{"formula": "aqueous-phase [Cd(CH2N5)2(H2O)4]", "case": "octahedral, singlet, ligand bound by 2 ring N; ligand, in any protonation state: 5-aminotetrazolate", "xc": "ωB97M-V/SMD//B3LYP-D4 with 12 explicit outer waters", "total IAO charge of the explicit outer hydration shell [e]": -0.15}
{"formula": "aqueous [Mn(C5H7O2)(H2O)4]²⁺", "case": "octahedral, quintet, ligand bound by 2 carbonyl O; ligand, in any protonation state: acetylacetonate", "xc": "ωB97M-V/SMD//B3LYP-D4 with 12 explicit outer waters", "total IAO charge of the explicit outer hydration shell [e]": 0.56}
{"formula": "aqueous [Ge(C2H3NO2)(OH)3]⁻", "case": "trigonal bipyramidal, singlet, ligand bound by 1 O on N and 1 carbonyl O; ligand, in any protonation state: acetohydroxamate", "xc": "ωB97M-V/SMD//B3LYP-D4 with 12 explicit outer waters", "total IAO charge of the explicit outer hydration shell [e]": -0.31}
{"formula": "aqueous-phase [Fe(C2H4NO2)(OH)(H2O)3]", "case": "octahedral, quintet, ligand bound by 1 amine N and 1 carboxyl O; ligand, in any protonation state: glycinate", "xc": "ωB97M-V/SMD//B3LYP-D4 with 12 explicit outer waters", "total IAO charge of the explicit outer hydration shell [e]": -0.05}
{"formula": "[V(C2O4)(H2O)4]+ (solvent: water)", "case": "octahedral, triplet, ligand bound by 2 carboxyl O; ligand, in any protonation state: oxalate", "xc": "ωB97M-V/SMD//B3LYP-D4 with 12 explicit outer waters", "total IAO charge of the explicit outer hydration shell [e]": 0.49}
{"formula": "aqueous [Cu(C4H4O4)(H2O)2]⁻", "case": "seesaw, singlet, ligand bound by 2 carboxyl O; ligand, in any protonation state: succinate", "xc": "ωB97M-V/SMD//B3LYP-D4 with 12 explicit outer waters", "total IAO charge of the explicit outer hydration shell [e]": -0.32}
{"formula": "aqueous species Sb(C2H4NO2)(OH)5⁻", "case": "octahedral, singlet, ligand bound by 1 amine N; ligand, in any protonation state: glycinate", "xc": "ωB97M-V/SMD//B3LYP-D4 with 12 explicit outer waters", "total IAO charge of the explicit outer hydration shell [e]": -0.28}
{"formula": "aqueous [GeCl3]⁻", "case": "trigonal pyramidal, singlet", "xc": "ωB97M-V/SMD//B3LYP-D4 with 12 explicit outer waters", "total IAO charge of the explicit outer hydration shell [e]": -0.17}
{"formula": "aqueous [Ce(NO2)(H2O)7]²⁺", "case": "capped square antiprismatic, doublet, ligand bound by 2 O; ligand, in any protonation state: nitrite", "xc": "ωB97M-V/SMD//B3LYP-D4 with 12 explicit outer waters", "total IAO charge of the explicit outer hydration shell [e]": 0.51}
{"formula": "[PtBr(H2O)3]+ (solvent: water)", "case": "singlet with a square-planar ligand arrangement", "xc": "ωB97M-V/SMD//B3LYP-D4 with 12 explicit outer waters", "total IAO charge of the explicit outer hydration shell [e]": 0.42}
{"formula": "aqueous species Fe(C2O4)(OH)(H2O)3⁻", "case": "octahedral, quintet, ligand bound by 2 carboxyl O; ligand, in any protonation state: oxalate", "xc": "ωB97M-V/SMD//B3LYP-D4 with 12 explicit outer waters", "total IAO charge of the explicit outer hydration shell [e]": -0.21}
{"formula": "[In(C3H4N2)3(H2O)3]³⁺(aq)", "case": "octahedral, singlet, ligand bound by 3 ring N, protonated at ring N ×3; ligand, in any protonation state: imidazole", "xc": "ωB97M-V/SMD//B3LYP-D4 with 12 explicit outer waters", "total IAO charge of the explicit outer hydration shell [e]": 0.66}
{"formula": "[VO(C2H3O2)(H2O)4]+ (solvent: water)", "case": "octahedral, doublet, ligand bound by 1 carboxyl O; ligand, in any protonation state: acetate", "xc": "ωB97M-V/SMD//B3LYP-D4 with 12 explicit outer waters", "total IAO charge of the explicit outer hydration shell [e]": 0.46}
{"formula": "aqueous species Ag(CH2N5)(OH)⁻", "case": "linear, singlet, ligand bound by 1 ring N; ligand, in any protonation state: 5-aminotetrazolate", "xc": "ωB97M-V/SMD//B3LYP-D4 with 12 explicit outer waters", "total IAO charge of the explicit outer hydration shell [e]": -0.39}
{"formula": "[Ba(H2PO4)(H2O)7]+ (solvent: water)", "case": "dodecahedral, singlet, ligand bound by 1 phosphoryl O, protonated at phosphoryl O ×2; ligand, in any protonation state: phosphate", "xc": "ωB97M-V/SMD//B3LYP-D4 with 12 explicit outer waters", "total IAO charge of the explicit outer hydration shell [e]": 0.33}
{"formula": "[Zn(C4H13N3)(H2O)3]2+ cation in aqueous media", "case": "octahedral, singlet, ligand bound by 3 amine N; ligand, in any protonation state: diethylenetriamine", "xc": "ωB97M-V/SMD//B3LYP-D4 with 12 explicit outer waters", "total IAO charge of the explicit outer hydration shell [e]": 0.37}
{"formula": "aqueous-phase [Ga(C2H4NO2)3]", "case": "octahedral, singlet, ligand bound by 3 amine N and 3 carboxyl O; ligand, in any protonation state: glycinate", "xc": "ωB97M-V/SMD//B3LYP-D4 with 12 explicit outer waters", "total IAO charge of the explicit outer hydration shell [e]": -0.18}
{"formula": "aqueous species Hf(C6H4O2)2(OH)2²⁻", "case": "octahedral, singlet, ligand bound by 4 phenolic O; ligand, in any protonation state: catecholate", "xc": "ωB97M-V/SMD//B3LYP-D4 with 12 explicit outer waters", "total IAO charge of the explicit outer hydration shell [e]": -0.64}
{"formula": "aqueous-phase [Ge(C6H5O3)(OH)3(H2O)]", "case": "octahedral, singlet, ligand bound by 1 carbonyl O and 1 phenolic O; ligand, in any protonation state: maltolate", "xc": "ωB97M-V/SMD//B3LYP-D4 with 12 explicit outer waters", "total IAO charge of the explicit outer hydration shell [e]": -0.16}
{"formula": "[Cd(C2H7NO)2(H2O)2]2+ cation in aqueous media", "case": "octahedral, singlet, ligand bound by 2 alcohol OH and 2 amine N, protonated at coordinated alcohol O ×2; ligand, in any protonation state: ethanolamine", "xc": "ωB97M-V/SMD//B3LYP-D4 with 12 explicit outer waters", "total IAO charge of the explicit outer hydration shell [e]": 0.25}
{"formula": "[Fe(C6H19N4)(OH)(H2O)2]³⁺(aq)", "case": "octahedral, sextet, ligand bound by 3 amine N, protonated at amine N; ligand, in any protonation state: triethylenetetramine", "xc": "ωB97M-V/SMD//B3LYP-D4 with 12 explicit outer waters", "total IAO charge of the explicit outer hydration shell [e]": 0.44}
{"formula": "aqueous [Au(HSO4)(H2O)3]²⁺", "case": "square planar, singlet, ligand bound by 1 sulfuryl O, protonated at sulfuryl O; ligand, in any protonation state: sulfate", "xc": "ωB97M-V/SMD//B3LYP-D4 with 12 explicit outer waters", "total IAO charge of the explicit outer hydration shell [e]": 0.97}